First-principles data

crystal  space group  case  functional  surface energy [J/m^2]
B2 RhZn  -  (100) slab  r²SCAN  2.15
PtB  P63/mmc  (10-11) slab  GGA-PBE  0.25
TiTc4OsN2  P-6m2  (20-23) slab  r²SCAN  3.13
BaTiO3  Amm2  (100) slab  r²SCAN+rVV10  1.34
CsCaAl6Si2  P4/mmm  (001) slab, alternate slab termination  GGA-PBE  0.48
LaIr2Ga2  P4/nmm  (101) slab  GGA-PBE  1.29
SrCu2Ga  R-3m  (0001) slab  GGA-PBE  0.73
Ca2Au3  Cmcm  (010) slab  GGA-PBE  0.54
NaCl-type ScO  -  (100) slab  GGA-PBE  0.88
AcCuSi  P63/mmc  (10-12) surface  r²SCAN  1.00
Cu2CdI4  I-42m  (101) surface  r²SCAN+rVV10  0.22
KScSeS  P3m1  (11-20) slab  r²SCAN+rVV10  0.69